Simulation summary

Task: estimate the hybrid DFT (HSE06) result for In on Si's site next to In on Si's site in diamond cubic Si (Fd-3m) (charge -1, spin 1/2, about D3d symmetry, nucleus: Si with 3 Si at 2.33 to 2.34 Å and 1 In at 2.51 Å, 2.51 Å from the atom with the most spin, mean of 6 alike) (remark: the isotropic part lacks core polarization).
Answer: smallest-magnitude principal value of the ²⁹Si hyperfine tensor -1.09 MHz, middle principal silicon-29 HFC value by magnitude -1.71 MHz and largest-magnitude principal value of the ²⁹Si hyperfine tensor -9.96 MHz

Task: estimate the hybrid DFT (HSE06) result for a nearest-neighbor O_N–V_N pair in sinoite (Si₂N₂O) (charge +1, spin 1/2, about C1 symmetry, nucleus: Si with 1 O at 1.61 Å and 2 N at 1.70 to 1.72 Å, with the most spin) (remark: this charge is never the stable one; the isotropic part lacks core polarization).
Answer: smallest-magnitude principal value of the ²⁹Si hyperfine tensor -332 MHz, middle principal silicon-29 HFC value by magnitude -334 MHz and largest-magnitude principal value of the ²⁹Si hyperfine tensor -433 MHz

Q: What does hybrid DFT (HSE06) give for F on C's site next to interstitial O in 4H-SiC (P63mc) (4H polytype, charge 0, spin 1/2, on the quasi-cubic site of C, about Cs symmetry, nucleus: Si with 1 F at 1.77 Å and 3 C at 1.84 to 1.85 Å, with the most spin, mean of 2 alike) (remark: probably depends on the cell's size; the isotropic part lacks core polarization)?
A: The smallest-magnitude principal value of the ²⁹Si hyperfine tensor is -32.1 MHz, the middle principal silicon-29 HFC value by magnitude is -32.7 MHz and the largest-magnitude principal value of the ²⁹Si hyperfine tensor is -90.7 MHz.

Q: What does hybrid DFT (HSE06) give for V_Si in β-Si₃N₄ (P6₃/m, no. 176) (charge 0, spin 1, about Cs symmetry, nucleus: Si with 4 N at 1.71 to 1.74 Å, 1.71 Å from the atom with the most spin, mean of 2 alike) (remark: the isotropic part lacks core polarization)?
A: The smallest-magnitude principal value of the ²⁹Si hyperfine tensor is 14.1 MHz, the middle principal silicon-29 HFC value by magnitude is 14.9 MHz and the largest-magnitude principal value of the ²⁹Si hyperfine tensor is 15.3 MHz.

Task: estimate the hybrid DFT (HSE06) result for Siᵢ in quartz (SiO₂) (P3₂21, no. 154) (charge +1, spin 1/2, about C1 symmetry, nucleus: Si with 3 O at 1.59 to 1.62 Å and 1 Si at 2.30 Å, 2.3 Å from the atom with the most spin) (remark: the state is in doubt; the isotropic part lacks core polarization).
Answer: smallest-magnitude principal value of the ²⁹Si hyperfine tensor -254 MHz, middle principal silicon-29 HFC value by magnitude -255 MHz and largest-magnitude principal value of the ²⁹Si hyperfine tensor -304 MHz

Task: estimate the hybrid DFT (HSE06) result for interstitial Si in zinc-blende SiGe (F-43m) (an ordered alloy, charge +1, spin 1/2, about C1 symmetry, nucleus: Si with 1 Si at 2.34 Å and 3 Ge at 2.40 to 2.41 Å, 3.39 Å from the atom with the most spin) (remark: this charge is never the stable one; sensitive to the k-mesh; the isotropic part lacks core polarization).
Answer: smallest-magnitude principal value of the ²⁹Si hyperfine tensor -28.1 MHz, middle principal silicon-29 HFC value by magnitude -30.3 MHz and largest-magnitude principal value of the ²⁹Si hyperfine tensor -33.7 MHz